{"compound": "C at the N site near the Si3N4-on-GaN polar-face interfaces", "system": "6.0 Å into the GaN from interface 2, the N face, (000-1), of GaN against Si3N4", "method": "HSE06", "remark": "one site in one model; shallow levels aren't counted", "stable charge across the gap of GaN [e]": -1}